compound; symmetry; system; method; work function [eV]
orthorhombic Y3Si; Pnma, No. 62; (010) face, 9.0 Å thin film; DFT (r2SCAN); 3.00